Simulation summary

formula & system & method & remark & result \\
\hline
single Rh adatom on Rh(111) with a 3:1 Rh:Si mixed surface layer & - & transition-state theory on RPBE with PBEsol's prefactor & not checked against measurements; the added element's arrangement is assumed & surface-diffusion hop rate per path, lowest-barrier direction, 25 °C 1.4e-05 s⁻¹; surface-diffusion hop rate per path, lowest-barrier direction, 100 °C 0.043 s⁻¹; surface-diffusion hop rate per path, lowest-barrier direction, 250 °C 400 s⁻¹; surface-diffusion hop rate per path, lowest-barrier direction, 400 °C 64000 s⁻¹ \\
a parallel bilayer of InSe in AbbA BccB stacking & sites lettered from the bottom, anions in capitals, in an applied vertical field D/ε0, positive upward, atoms held fixed & rev-vdW-DF2 & not checked against measurements & electronic contribution to the vertical polarizability per unit area over ε_0 (field derivative of the potential step) 14.84 Å \\
aqueous [Fe(CH3N5)(OH)(H2O)4]²⁺ & octahedral, sextet, ligand bound by 1 ring N, protonated at ring N; ligand, in any protonation state: 5-aminotetrazolate & B3LYP-D4/C-PCM with no outer waters & - & O-H bond distance (most positive H) 0.972 Å; ZPVE 465.1 kJ/mol; coordination number of Fe 6 \\
aqueous [In(SO3)(H2O)5]⁺ ion & pentagonal bipyramidal, singlet, ligand bound by 2 O; ligand, in any protonation state: sulfite & ωB97M-V/SMD//B3LYP-D4 with no outer waters & - & HOMO energy -9.420 eV; lowest unoccupied MO energy (orbital may be spatially diffuse) 0.096 eV; ΔE_solv (continuum model) -504.5 kJ/mol; magnitude of the dipole moment with the center of mass as origin 23.28 D \\